DFT results

amorphous SiO2 with 4.1 OH/nm², reaction O-[C5H13O2Si]* + MoCl5 → O-MoCl4* + [C5H13O2Si]Cl at a full inhibitor layer of trimethoxy(propyl)silane (bound by Si(nPr)(OMe)3 + H* → SiC5H13O2* + CH4O; 2.8 per nm²), 1.45 nm² of surface per supercell | optB88-vdW//r2SCAN+rVV10 (remark: not checked against measurements; an unconfirmed saddle; one patch of a glass that a learned potential made; the slab has a lower form) | transition-state level, with the zero of energy at the separated reactants: 1.65 eV | surface reaction barrier starting from the adsorbed state: 2.32 eV
clean (0001) facet of Ru, reaction Hf(NMe2)4 → Hf(NMe2)3* + NMe2* (Hf(NMe2)4 = tetrakis(dimethylamido)hafnium) at a full inhibitor layer of hexanethiol (bound by HexSH → C6H13S* + ½ H2; 5.7 per nm²), less one molecule per cell,, 1.57 nm² of surface per supercell | optB88-vdW//r2SCAN+rVV10 (remark: not checked against measurements; a structure isn't fully relaxed; from a constrained structure, not a true saddle) | transition-state level, with the zero of energy at the separated reactants: 5.66 eV | surface reaction barrier starting from the adsorbed state: 6.63 eV | ΔE_TS = E_TS(with inhibitor) − E_TS(without inhibitor), best site on each surface: 8.22 eV
amorphous Al2O3 with 7.2 OH/nm², reaction InMe3 → InC2H6* + CH3* (InMe3 = trimethylindium), 1.11 nm² of surface per supercell | HSE06-D3(BJ)//r2SCAN+rVV10 (remark: r2SCAN+rVV10 missed its lab check on barriers; one patch of a glass that a learned potential made; the slab has a lower form) | transition-state level, with the zero of energy at the separated reactants: -0.93 eV
bare W(110), reaction Hf(OiPr)4 → C12H27HfO4* + H* (by C-H scission; Hf(OiPr)4 = tetraisopropoxohafnium) at a full inhibitor layer of aniline (bound by aniline → C6H6N* + ½ H2; 2.0 per nm²), 1.48 nm² cell | rev-vdW-DF2//r2SCAN+rVV10 (remark: not checked against measurements) | transition-state level, with the zero of energy at the separated reactants: -0.18 eV | surface reaction barrier starting from the adsorbed state: 1.40 eV | ΔE_TS = E_TS(with inhibitor) − E_TS(without inhibitor), best site on each surface: 2.59 eV
amorphous HfO2 with 6.7 OH per nm², reaction MoO2Cl2 → MoO2Cl* + Cl* at a full inhibitor layer of ethanol (bound by EtOH + OH* → C2H5O* + H2O; 5.9 per nm²), 1.19 nm² cell | r2SCAN+rVV10 (remark: not checked against measurements; one patch of a glass that a learned potential made) | transition-state level, with the zero of energy at the separated reactants: 0.40 eV | surface reaction barrier starting from the adsorbed state: 0.94 eV | ΔE_TS = E_TS(with inhibitor) − E_TS(without inhibitor), best site on each surface: 2.14 eV | reaction energy before product desorption, relative to the separated reactants: 0.34 eV
bare Cu(111), reaction Hf(NMe2)4 → Hf(NMe2)3* + NMe2* (Hf(NMe2)4 = tetrakis(dimethylamido)hafnium) at a full inhibitor layer of ethanol (bound by EtOH → C2H5O* + ½ H2; 4.7 per nm²), 1.48 nm² cell | optB88-vdW//r2SCAN+rVV10 (remark: not checked against measurements; from a constrained structure, not a true saddle; includes a rearrangement of the surface; the inhibitors move aside, over an unknown barrier) | transition-state level, with the zero of energy at the separated reactants: 0.32 eV | surface reaction barrier starting from the adsorbed state: 1.15 eV
FSG (SiOF) with 7 at.% F (modeled as Si36F8O68), reaction Si-O + HCl → Si-Cl + H-O of one molecule with one Si-O bond, mean of representative bonds, n = 3 | r2SCAN+rVV10 (remark: barely checked against measurements; the glass is a bond-switching model; probably about 0.2 eV too low, to judge by coupled cluster on molecules; at some sites the attacked bond doesn't fully break) | E_TS (vs. free gas + empty glass): 1.62 eV | E_a (from the molecule's lowest state next to the bond): 1.61 eV
amorphous Si3N4 with 4.3 NH2 and 4.3 NH per nm², reaction N-H* + Hf(NMe2)4 → N-Hf(NMe2)3* + HNMe2 (Hf(NMe2)4 = tetrakis(dimethylamido)hafnium) at a full inhibitor layer of acetic acid (bound by AcOH + NH2* → C2H3O2* + NH3; 4.3 per nm²), less one molecule per cell,, 1.16 nm² cell | optB88-vdW//r2SCAN+rVV10 (remark: not checked against measurements; its edge-sharing tetrahedra may be unusually reactive; one patch of a glass that a learned potential made; the slab has a lower form) | transition-state level, with the zero of energy at the separated reactants: -0.09 eV | surface reaction barrier starting from the adsorbed state: 1.20 eV | ΔE_TS = E_TS(with inhibitor) − E_TS(without inhibitor), best site on each surface: 0.85 eV | reaction energy before product desorption, relative to the separated reactants: -1.14 eV | ΔE_r for non-interacting reactants going to non-interacting products: -0.97 eV
hydrogenated amorphous silicon carbonitride (SiCN:H) with 21% H (modelled as Si46N32C26H28), reaction Si-N + HF → Si-F + H-N of one molecule with one Si-N bond, at one 1.73 Å bond picked as typical, with the attacked Si bonded to 2 N and 2 C, and the leaving N to 3 Si at angles of 121° and 122° to the bond | rev-vdW-DF2 on r2SCAN+rVV10 geometries (remark: barely checked against measurements; the glass is a bond-switching model; this glass's gap and easiest reactions may be those of defects; probably about 0.2 eV too low, to judge by coupled cluster on molecules; the highest of 2 saddles; the attacked bond doesn't fully break) | E_TS (vs. free gas + empty glass): 1.05 eV | E_a (from the molecule's lowest state next to the bond): 1.36 eV
clean (110) facet of Mo, reaction Mo(NtBu)2(NMe2)2 → Mo(NtBu)(NMe2)2* + NtBu* (Mo(NtBu)2(NMe2)2 = bis(tert-butylimido)bis(dimethylamido)molybdenum) at a full inhibitor layer of acetic acid (bound by AcOH → C2H3O* + O* + ½ H2; 3.9 per nm²), 1.54 nm² of surface per supercell | rev-vdW-DF2//r2SCAN+rVV10 (remark: not checked against measurements; an unconfirmed saddle; the inhibitors move aside, over an unknown barrier) | transition-state level, with the zero of energy at the separated reactants: 0.91 eV | surface reaction barrier starting from the adsorbed state: 1.74 eV | ΔE_TS = E_TS(with inhibitor) − E_TS(without inhibitor), best site on each surface: 5.11 eV
amorphous MoO3 with 4.1 OH per nm² (a model of molybdenum's native oxide), reaction [C2H3O2]* + Hf(NMe2)4 → NMe2* + [C2H3O2]Hf(NMe2)3* (Hf(NMe2)4 = tetrakis(dimethylamido)hafnium) at a full inhibitor layer of acetic acid (bound by AcOH + OH* → C2H3O2* + H2O; 4.1 per nm²), 1.46 nm² cell | r2SCAN+rVV10 (remark: not checked against measurements; a lower path may exist; a structure isn't fully relaxed; from a constrained structure, not a true saddle; one patch of a glass that a learned potential made; the reference layer relaxed to a lower form) | transition-state level, with the zero of energy at the separated reactants: -1.29 eV
TiN(100) (clean surface), reaction [C4H9S]* + Mo(cht)(CO)3 → [C4H9S]Mo(cht)(CO)2* + CO (Mo(cht)(CO)3 = tricarbonyl(cycloheptatriene)molybdenum) at a full inhibitor layer of butanethiol (bound by BuSH → C4H9S* + ½ H2; 5.6 per nm²), 1.78 nm² of surface per supercell | optB88-vdW//r2SCAN+rVV10 (remark: not checked against measurements; from a constrained structure, not a true saddle; the reference layer relaxed to a lower form) | transition-state level, with the zero of energy at the separated reactants: 4.87 eV